DFT results

* Mn2Ge (space group #225): DFT (r2SCAN) magnetic moment 0.0 μB/atom